r²SCAN predicts that Y2Sc3S6 in C2/m has a wavelength (dip in reflectance) of 520 nm and a reflectance (dip in reflectance) of 6 %.
r2SCAN+rVV10 predicts that triclinic C₉H₉NO₄ in P-1 has a calculated band gap of 2.64 eV.
r²SCAN gives monoclinic Pd₂CuNa₂O₆ in C2/m an electron mass (along b) of 1.3 m_e, an electron mass (at 17° from [101]) of 1.9 m_e and an electron mass (at 12° from [10−1]) of 2.9 m_e.
r2SCAN+rVV10 gives K2Pt(OH)6 in P-3 a distance to the next valence band of 0.15 eV.